First-principles data

crystal  symmetry  case  method  remark  result
AgGa6Sn  P4/mmm  -  GGA-PBEsol  -  DOS near EF (about ±0.4 eV) 0.403 states/eV per atom
tetragonal AlNi2Nb  P4/mmm  Au_Ni, dopant: Au, 5%  r²SCAN  -  DOS near EF (about ±0.4 eV) 0.670 states/eV per atom
tetragonal AlAg6Mg  P4/mmm  v_Ag× (site 1 of 2), 32-site supercell  GGA-PBEsol  -  DOS near EF (about ±0.4 eV) 0.297 states/eV per atom
rhombohedral GeBi2Se4  R-3m  at a (0001) biaxial strain of +0.8%, indices referred to the ordered structure's axes  optB88-vdW  -  DOS near EF (about ±0.4 eV) 0.460 states/eV per atom
SrCu2O3  Cmmm  -  r2SCAN+rVV10  -  DOS near EF (about ±0.4 eV) 0.294 states/eV per atom
tetragonal CuNi3  I4/mmm  B_i×, 32-site supercell  r²SCAN  -  DOS near EF (about ±0.4 eV) 0.985 states/eV per atom; DOS spin polarization near EF -63.57 %; net magnetic moment of the simulation cell (spin only) 11.88 μB; largest local magnetic moment (spin contribution) 0.653 μB
trigonal NiAl8MoTa2  P3m1  -  GGA-PBEsol  -  DOS near EF (about ±0.4 eV) 0.331 states/eV per atom
cubic Lu2Y6O  Fm-3m  -  vdW-DF2  -  DOS near EF (about ±0.4 eV) 1.246 states/eV per atom
trigonal Ir3Sc3Ge2Si  P31m  -  optB86b-vdW  -  DOS near EF (about ±0.4 eV) 0.345 states/eV per atom
trigonal Zn2Cu2Ca3Sb4  P-3m1  Zn_Cu×, 44-site supercell  HSE  -  DOS near EF (about ±0.4 eV) 0.173 states/eV per atom
orthorhombic BaSi  Pnma  v_Si×, 32-site supercell  PBEsol+D3  -  DOS near EF (about ±0.4 eV) 0.535 states/eV per atom
tetragonal Ti2SiAs3  P-4m2  As_Si×, 48-site supercell  OFR2  -  DOS near EF (about ±0.4 eV) 0.340 states/eV per atom
tetragonal Al4GaBa2Si3  P-4m2  -  AM05  doubtful  DOS near EF (about ±0.4 eV) 0.352 states/eV per atom
rhombohedral VTaHfC2  R3m  -  optB88-vdW  -  DOS near EF (about ±0.4 eV) 0.453 states/eV per atom
rhombohedral InPdPtLa  R3m  -  r2SCAN+SOC  -  DOS near EF (about ±0.4 eV) 0.476 states/eV per atom
orthorhombic Ni3RhSr2Sb4  C222  -  r2SCAN+SOC  -  DOS near EF (about ±0.4 eV) 0.595 states/eV per atom